We ran LDA on r2SCAN+rVV10 geometries on a t-HfO₂ (101) slab in vacuum (P42/nmc, 6 cation layers) (indexed with a = 3.6 Å, b = 3.6 Å, c = 5.2 Å, clean slab, 1 Hf replaced by Ca in the middle layers, with 1 O vacancy, per 45 Å² cell) (remark: not checked against measurements; the doped film is only metastable) and found that its solution energy (taking up rock-salt CaO and giving off monoclinic HfO2) is 0.064 eV per Ca and its vacuum-level step change abs(ΔE_vac(doped) − ΔE_vac(undoped)) is 0.22 eV.